At the harmonic transition-state theory on RPBE//rev-vdW-DF2 level, the reaction Ni(iPr-dad)2* → Ni(CH3CH(CH3)NCHCHNC(CH3)CH3)(iPr-dad)* + H* on Al/Ni-terminated NiAl(110) precovered with 7.3 CH3 per nm² (1.64 nm² cell, iPr-dad: 1,4-diisopropyl-1,4-diazabutadiene) (remark: the barrier may be too high, as the path starts above the reactants' lowest state; may be too fast, as any rise to the separated fragments isn't counted; the reactant is unbound in this method, so this means little) shows a decadic logarithm of the forward rate coefficient in s⁻¹ at 200 °C of -12.9, a decadic logarithm of the forward rate coefficient in s⁻¹ at 300 °C of -8.5 and a decadic logarithm of the forward rate coefficient in s⁻¹ at 400 °C of -5.5.